Computed values

Calculations on the reaction of RhCl3 with SiH2Cl2 to form Rh(SiHCl2)Cl2 and HCl in the gas phase with ωB97X-D3(BJ) (remark: a ground state's spin is unsure) yield a Rh-Si distance (new bond in the first product) of 2.22 Å, a Rh-Si Mayer bond order (new bond in the first product) of 1.04 and a Hirshfeld charge on the Rh in the first product of 0.35 e.